DFT-PBE predicts that the (001) surface of Ga2Al2SiO8 in No. 12 (7.5 Å thick film) has an average distance from each atom to its closest neighbor of 1.814 Å, a separation of the film's two opposite outermost atomic planes of 6.853 Å and a shortest nearest-neighbor distance of 1.758 Å.